When FeScO3 (Pnma) is calculated with HSE06, the calculated minimum direct energy gap is 3.56 eV. We ran r2SCANh on orthorhombic GaRhSb₂O₈ (Imm2) and found that its calculated minimum direct energy gap is 2.08 eV, its density ρ is 6.94 g/cc and its energy above the convex hull of competing phases is 3 meV atom⁻¹. When kyanite (Al₂SiO₅) is calculated with HSE06, the calculated minimum direct energy gap is 7.82 eV. As measured, it has a band gap of 9.4 eV (kyanite, 300 K, normal-incidence specular reflectance). When Fe3CrC2O4F12 (Cm) is calculated with HSE06, the calculated minimum direct energy gap is 3.81 eV. We ran HSE06 on orthorhombic Mn₃TeCl₁₀ (Pnn2) and found that its calculated minimum direct energy gap is 2.85 eV. When cubic ZnO (I-43m) is calculated with HSE06, the calculated minimum direct energy gap is 2.99 eV. In the lab, ZnO (hexagonal, P63mc) shows a band gap of 3.35 eV. When trigonal AcThPO₂ (P3m1) is calculated with HSE06, the calculated minimum direct energy gap is 2.44 eV. When orthorhombic Sr₂C₃ (Pnnm) is calculated with r2SCAN, the calculated minimum direct energy gap is 0.87 eV. When tetragonal CuPtO₂ (I4₁22) is calculated with r2SCAN+U, the calculated minimum direct energy gap is 1.12 eV. We ran r2SCAN+rVV10 on tetragonal Ga₄SnSb₂Se (I-42m) and found that its calculated minimum direct energy gap is 0.35 eV. We ran r2SCAN on SrP2Se6 (P21) and found that its calculated minimum direct energy gap is 0.54 eV. When trigonal BaMn₂N₂ (P3) is calculated with HSE06, the calculated minimum direct energy gap is 0.11 eV. We ran HSE06 on NiAs-type VTe and found that its calculated minimum direct energy gap is 1.08 eV. We ran HSE06 on cubic Ca₆TcO₈ (Fm-3m) and found that its calculated minimum direct energy gap is 3.63 eV. We ran HSE06 on rhombohedral ordered MgTe₀.₂₅Se₀.₇₅ (R3m) and found that its calculated minimum direct energy gap is 2.46 eV. We ran r2SCAN+U on orthorhombic Y₂CuFeO₅ (Pmn2₁) and found that its calculated minimum direct energy gap is 1.60 eV.